First-principles data

With r2SCAN+rVV10, we obtain for F2 adsorbed on W(110), with half a layer of O in threefold hollows (2×1) (coverage 0.88 per nm², reacted: split into 2 × F (on W), 1 F-F bond opened) a shortest bond from adsorbate F to surface W of 2.10 Å.